Simulation summary

r²SCAN predicts that Sc2Co17 intermetallic (space group R-3m, rhombohedral) has a volume of 12.1 Å3/atom.